[r2SCAN] ZrCo3B2 (space group #191), (10-11)-oriented surface, Co-terminated, with B beneath: E_vac − EF = 4.57 eV
[r²SCAN with HSE06 band edges] double perovskite Ba2InTaO6, In(Ta), in the growth regime where the defect forms most readily (remark: further charges may be stable): formation energy for EF in the middle of the band gap = -1.45 eV
[r2SCAN] CuMnTeO6 (space group P42nm), (110) surface, ending in 3 O over Cu2Mn2Te2O6: average surface stress (fxx + fyy)/2 (positive in tension) = 2.0 N/m
[r2SCAN] β-Ga2O3, nearest-neighbor F(O)–In(Ga) pair: binding energy of the complex ((F(O)–In(Ga))^+ formed from F(O)^+ + In(Ga)^0, positive if bound) = 0.01 eV
[r²SCAN with HSE06 band edges] La2MoO6 (space group #142), H(i), in the growth regime where the defect forms most readily: ΔEf(q = +1) with the Fermi energy at the VBM = -1.50 eV, ΔEf(q = 0) with the Fermi energy at the VBM = 1.49 eV, ΔEf(q = -1) with the Fermi energy at the VBM = 5.20 eV
[r2SCAN] Mg2ZnO3 (space group #164), (10-11)-oriented surface, terminated by a half-occupied layer of Zn, with O beneath, from the bulk band edges: ionization potential (IP) = 5.30 eV
[r²SCAN with HSE06 band edges] ordered Ba0.5Sr0.5TiO3 (space group #107), Va(Ti) (remark: By its imaginary polar vibration the perfect crystal would distort at 0 K, and these numbers are for the undistorted form): number of unpaired spins in charge state +2 = 0.00, number of unpaired spins in charge state +1 = 1, number of unpaired spins in charge state 0 = 0.00, number of unpaired spins in charge state -4 = 0.00
[r²SCAN+rVV10] C3H6Br2Cu2N6 (space group P21/m): bulk interlayer spacing = 7.34 Å, closest interlayer contact distance = 2.59 Å
[r2SCAN] Sr3V2O8 (space group #166), (01-15)-oriented surface, O-terminated, with 2 O beneath: ESS − EV (filled surface states) = 0.26 eV, average surface stress (fxx + fyy)/2 (positive in tension) = 0.9 N/m
[r2SCAN] FeSc2S4 (space group #227), (1 1 1)-oriented surface, terminated by a half-occupied layer of Sc, with Fe beneath: average surface stress (fxx + fyy)/2 (positive in tension) = 0.1 N/m
[DD-RSH-CAM] CaZrGeO5 (space group #2), Li(Ca): trap level Et − Ev (0/-) = 2.69 eV, trap depth Ec − Et (0/-) = 4.63 eV
[r²SCAN+U] Mg0.75Ni0.25WO4 (space group #13), chemically disordered alloy: mixing energy = 0.5 meV/atom, enthalpic interaction parameter = 0.015 eV per shared site, total spin moment per atom = 0.00 μB/atom, D_calc = 7.14 g cm⁻³, (V − V_Vegard)/V_Vegard = 0.0 %